aluminate sodalite Al$_{6}$Cd$_{4}$O$_{12}$S, p-type transport by HSE06 with spin–orbit coupling (remark: The holes are so heavy that they may hop rather than move in bands, which the calculation assumes) -> absolute Seebeck coefficient S(T = 900 K) at doping level N = 1e+18 cm⁻³ 918 uV/K, absolute Seebeck coefficient S(T = 900 K) at doping level N = 1e+19 cm⁻³ 719 uV/K, absolute Seebeck coefficient S(T = 900 K) at doping level N = 1e+20 cm⁻³ 521 uV/K, absolute Seebeck coefficient S(T = 900 K) at doping level N = 1e+21 cm⁻³ 322 uV/K
strontium niobium oxide (Sr$_{5}$Nb$_{4}$O$_{15}$) (P$\bar{3}$c1), electrons as charge carriers by HSE06 with spin–orbit coupling -> absolute Seebeck coefficient S(T = 900 K) at doping level N = 1e+18 cm⁻³ -794 uV/K, absolute Seebeck coefficient S(T = 900 K) at doping level N = 1e+19 cm⁻³ -596 uV/K, absolute Seebeck coefficient S(T = 900 K) at doping level N = 1e+20 cm⁻³ -399 uV/K, absolute Seebeck coefficient S(T = 900 K) at doping level N = 1e+21 cm⁻³ -209 uV/K